According to r²SCAN+rVV10, the reaction Co* + 2 Cl* + 2 HI(g) → CoI2(g) + 2 HCl(g) at the added Co atom (originally bonded to 4 Cl) on CoCl2(10-14) with one added CoCl2 unit (1.49 nm² cell) (remark: this method missed its lab check on which materials etch) has an energy of the overall reaction per atom removed of 1.02 eV.

At the RPBE on r²SCAN geometries level, one impact of a neutral 25 eV Ar atom on F-bearing amorphous SiO$_{2}$, rearranged (normal incidence, aimed 0.1 Å from the highest Si atom, on a line passing 0.89 Å from an F 0.8 Å above the top and 0.10 Å from an Si 0.4 Å below the top, slab at 0 K, at the moment of greatest force on the projectile) (remark: not checked against measurements; one trajectory, not a mean; a learned potential made the glass) shows a potential energy referenced to the undisturbed surface and a distant projectile of 7.38 eV.

At the r2SCAN level, cleavage fracture on a (111) plane decorated with Pd_Ir substitutional defects in Ir (iridium) (space group Fm$\bar{3}$m) (Γ_Pd = 3.91 nm⁻² (1 per 4 primitive 2D cells), cell charge q = 0, cleaved between atomic planes spaced by 2.22 Å) shows an unrelaxed separation energy at an opening displacement of 0.25 Å of 0.513 J m⁻², an unrelaxed separation energy at an opening displacement of 0.45 Å of 1.261 J m⁻², an unrelaxed separation energy at an opening displacement of 0.65 Å of 2.018 J m⁻², an unrelaxed separation energy at an opening displacement of 0.9 Å of 2.825 J m⁻², an unrelaxed separation energy at an opening displacement of 1.4 Å of 3.873 J m⁻² and an unrelaxed separation energy at an opening displacement of 2.2 Å of 4.545 J m⁻².

At the harmonic transition-state theory on optB88-vdW//rev-vdW-DF2 level, the reaction CHNC* → CH* + CN* on Al/Ru-terminated RuAl(110) (remark: the same calculation in rev-vdW-DF2 missed its lab check on barriers) shows a log10 k$_{f}$(200 °C) in s⁻¹ of 9.0, a log10 k$_{f}$(300 °C) in s⁻¹ of 9.7, a log10 k$_{f}$(400 °C) in s⁻¹ of 10.2 and a log10 of the site-normalized backward rate constant in s⁻¹ at unit coverages, 300 °C of 0.9.

According to r²SCAN ΔSCF, a Zn atom (with a share of the trapped electrons; neighbours O at 2.02, 2.02 and 2.04 Å; nearest metal In at 2.75 Å; 1.69 Å from the defect) at an O vacancy (charge 0; the missing O was bonded to 3 In and 1 Zn; nearest metals Zn at 1.7 Å, In at 2.0 Å, In at 2.2 Å, In at 2.8 Å and Zn at 3.0 Å) in non-crystalline In–Ga–Zn oxide with [In]:[Ga]:[Zn] = 5:1:3 (remark: not checked against measurements; a learned potential made the glass; it may ionize in a larger cell) has a Zn 2p core-level binding energy shift relative to the Zn average in the defect-free film of -0.15 eV.

According to PBEsol ΔSCF on r²SCAN+rVV10 geometries, an N atom (in C2H6N; bonded to 2 C, and to Al of the surface) of reacted W(NtBu)2(NMe2)2 (split into C10H24N3W (on Al and N) and C2H6N (on Al)) on bare AlN(10-10) (coverage 0.59 per nm²) (remark: its lab check passed, but had no case like this; other products may be lower) has a binding energy E$_{b}$ of the nitrogen 1s level with respect to the vacuum level of the surface without adsorbates (calibrated to one measured line) of 402.62 eV and a N 1s binding energy shift relative to the substrate peak of 1.27 eV.

At the r²SCAN on HSE06 geometries level, Sn$_{Hf}$-O$_{i}$ in monoclinic hafnium oxide (space group P2$_{1}$/c) (charge -1, spin 1/2, about C1 symmetry, nucleus: Hf with 8 O at 2.05 to 2.33 Å, 2.18 Å from the atom with the most spin) (remark: this charge is never the stable one) shows a spin density integrated over the atom's Voronoi cell of -0.011 electrons.

At the r²SCAN on HSE06 geometries level, Mg$_{Ti}$-V$_{O}$ in rutile titanium dioxide (charge -1, spin 1/2, about C1 symmetry, nucleus: Ti with 6 O at 1.88 to 2.02 Å, 2.93 Å from the atom with the most spin) (remark: hardly checked against measurements for such a metal; the orbital term is left out, and may be large; in a test radical the isotropic part was over 25% off the all-electron value) shows an A$_{dip}$(⁴⁷Ti) (A∥ = A$_{iso}$ + 2A_dip) of -1.28 MHz.